Calculated properties

With r2SCAN, we obtain for Nb3TiCa3N8 (R-3m, No. 166) a mean Bader basin volume V_Bader of Ca of 11.6 Å3, a mean Bader basin volume V_Bader of Ti of 7.4 Å3, a mean Bader basin volume V_Bader of Nb of 10.1 Å3 and a mean Bader basin volume V_Bader of N of 14.4 Å3.
Calculations on Y2MgNiO6 (R-3) with r²SCAN+U yield a mean Bader basin volume V_Bader of Y of 12.3 Å3, a mean Bader basin volume V_Bader of Mg of 4.2 Å3, a mean Bader basin volume V_Bader of Ni of 6.3 Å3 and a mean Bader basin volume V_Bader of O of 11.8 Å3.